crystal  system  theory  formation energy [eV]
PdTaNbS6  neutral Pd-on-S antisite (site 1 of 6) in a sheet, 27-atom cell, from the pure elements  DFT (PBE)  1.93